Formula, System, Method, Remark, Reverse activation barrier from the separately adsorbed products [eV]
reaction HI* + Cl* → HCl* + I* on Ru(0001) precovered with 7.9 Cl per nm², 1.02 nm² cell, RPBE//rev-vdW-DF2, "the barrier may be too high, as the path starts above the reactants' lowest state", 2.07